DFT results

ordered RbCd0.5Zn0.5P (P-6m2) by WC (remark: doubtful: the gap is so narrow that the bands may be crossed or inverted) => computed smallest direct gap 0.048 eV
KBiF6 (P312) by HSE06 => computed smallest direct gap 5.864 eV
ordered In0.75Ga0.25Se (R3m), under biaxial strain of +3% in the (0001) plane by GW (G₀W₀@r2SCAN) => computed smallest direct gap 0.562 eV
Al3NO3 (R-3m) by HSE06 => computed smallest direct gap 5.856 eV
AgCd2AlTe4 (I-42m), at 4.5 GPa by HSE06 => computed smallest direct gap 2.087 eV
K2Ba2BiSb (P-4m2) by PBEsol => computed smallest direct gap 0.912 eV
Ag2PbSnS2Se2 (C2) by LDA => computed smallest direct gap 0.683 eV
K3Na6As2P (Immm), under biaxial strain of -1.5% in the (010) plane by HSE06 => computed smallest direct gap 1.410 eV, energy relative to the unstrained cell 1.566 meV/atom, mean in-plane stress, positive in tension -0.700 GPa
ZrSSe (P2_1/m) by GW (G₀W₀@PBE) => computed smallest direct gap 1.540 eV
CdInAlSe3Te (P1) by HSE06 => computed smallest direct gap 2.132 eV
AgAlSnS4 (I-4), under biaxial strain of +0.8% in the (001) plane by GLLB-SC => computed smallest direct gap 3.208 eV
ordered CsTaTe0.5S0.5Se2 (P1) by HSE06 => computed smallest direct gap 0.557 eV, hole mass (harmonic mean over directions) 0.852 m_e
SnMoS2Se2 (P-6m2) by HSE06 => computed smallest direct gap 1.440 eV
ordered Sr0.25Ba0.75S (R-3m) by HSE06 => computed smallest direct gap 3.385 eV
MgHg2Zn3S6 (P3m1) by HSE06 => computed smallest direct gap 1.853 eV
V2MoO8 (Cmm2) by GW (G₀W₀@HSE06) => computed smallest direct gap 3.047 eV